Computed values

rev-vdW-DF2 gives an ordered monolayer of the phosphonic acid C10H6F17O3P (R-PO(OH)2 → RPO3H* + ½ H2, R = 1H,1H,2H,2H-perfluorodecyl) on bare Ta(110) (3.26 molecules per nm², 1 per cell) (remark: this kind of calculation missed its lab check; such changes were mostly too negative) a coating-induced work function change of -2.22 eV.

detailed balance with unit sticking on r2SCAN+rVV10//rev-vdW-DF2 gives cyclo[CH(SiCl3)CHCHCHCH] adsorbate on the Si-terminated (110) surface of Mo5Si3 (remark: the same calculation in rev-vdW-DF2 missed its lab check on binding energies) a log10 of the desorption rate constant in s⁻¹ at 200 °C of 0.5, a log10 of the desorption rate constant in s⁻¹ at 300 °C of 3.8 and a log10 of the desorption rate constant in s⁻¹ at 400 °C of 6.0.